{"formula": "Ni2Zn3Ge", "sg": "Fd-3m", "xc": "r2SCAN meta-GGA", "highest phonon frequency [cm-1]": 305, "mean phonon frequency [cm-1]": 158, "Debye temperature of the mean phonon frequency [K]": 302, "widest phonon gap [cm-1]": 41, "zero point energy [meV/atom]": 29.3, "isochoric specific heat at 298 K [J/(g K)]": 0.366}
{"formula": "scandium aluminate", "sg": "R-3", "case": "hole carriers", "xc": "r2SCAN + SOC", "Seebeck coefficient at 600 K (doping 1e+18 per cm³) [μV/K]": 878, "Seebeck coefficient at 600 K (doping 1e+19 per cm³) [μV/K]": 679, "Seebeck coefficient at 600 K (doping 1e+20 per cm³) [μV/K]": 481, "Seebeck coefficient at 600 K (doping 1e+21 per cm³) [μV/K]": 284}
{"formula": "tantalum pentoxide", "sg": "C2/m", "xc": "r2SCAN meta-GGA", "highest mode slope [cm-1/GPa]": 6.9, "highest mode Gruneisen parameter": 1.72, "bulk modulus [GPa]": 214}
{"formula": "Ga2CaSb2O7", "sg": "R32", "xc": "r2SCAN meta-GGA", "static permittivity": 14.5}